1. Bi2Sc6SbSe3 in #12: HSE06 hybrid DFT transverse wave speed c_T in a polycrystalline solid 2.722 km/s, Debye temperature (elastic) 315.9 K